- AlOCl (aluminium oxychloride), V_O^× in a sheet, 24-atom supercell: DFT-LDA electron affinity 4.34 eV
- AlN (aluminum nitride) (P4_2/mnm), (1 1 0) surface plane, 5.6 Å thin film: AM05 electron affinity 4.09 eV; vs measured: AlN (wurtzite, P63mc): electron affinity 1.9 eV (298 K)